{"formula": "nickelous oxide", "sg": "R-3m", "case": "uniaxially strained by -3% along [1-100], zero transverse strain", "xc": "mBEEF", "magnetic moment [μB per atom]": 0.00}
{"formula": "Au8CuCo", "sg": "Cmmm", "xc": "r2SCAN+rVV10", "remark": "not the ground state", "magnetic moment [μB per atom]": 0.19}